First-principles data

When a Cl atom (in Cl2Zr; bonded to Zr; accepting an H bond from O) of the adsorbed product of the step O-H* + O-ZrCl3* → (O)2ZrCl2* + HCl (earlier: ZrCl4 binds at O-H and loses Cl as HCl) on hydroxylated α-Al2O3(0001), with 15.3 bridging OH per nm² (coverage 0.73 per nm²) is calculated with r2SCAN ΔSCF on r2SCAN+rVV10 geometries (remark: its lab check passed, but had no case like this; the product may have lower forms), the Cl 2p3/2 binding energy (referenced to the vacuum level of the adsorbate-free surface, calibrated to one measured line) is 202.67 eV.